First-principles data

crystal  space group  system  theory  remark  result
(11-20)-oriented rhombohedral ordered Cd₀.₂Hg₀.₄Zn₀.₄S surface  R3m  slab thickness = 6.0 Å  HSEsol+SOC  -  CBM depth below vacuum 4.05 eV
(1 0 0)-oriented tetragonal Cu₃Ge surface  I4/mmm  slab thickness = 3.7 Å  r2SCAN+SOC  doubtful: it includes the strain energy of another functional's geometry  specific surface energy 1.28 J m-2
(10-10)-oriented rhombohedral Sc₄RhInGa₂ surface  R-3m  slab thickness = 6.8 Å  r2SCAN+SOC  -  E_vac − E_F 3.57 eV
tetragonal ordered Mg₀.₅Cd₀.₅Se  P-4m2  -  DD-r2SCANH  -  calculated energy gap 3.07 eV
BaSr₂FeO₅  -  film, in (010) orientation,, roughly 12 angstroms thick, using the ordered phase's crystallographic axes, outermost oxygen atoms replaced by selenium  r2SCAN  -  largest on-site spin moment 3.912 Bohr magnetons
Mg4ZnCdO6  Pm  -  PBEsol  -  ⟨ε_∞⟩ 4.019; mean long-wavelength refractive index 2.005
hexagonal Nb₃Se₄  P6₃/m  Si_{Nb}, site fraction 1/12  HSE06  -  density of states within about 0.4 eV of the Fermi energy 0.240 states/eV per atom
(1 0 0)-oriented tetragonal Ba₂AgSbO₆ surface  I4/m  slab thickness = 5.6 Å  HSE03  doubtful: it includes the strain energy of another functional's geometry  specific surface energy 0.84 J m-2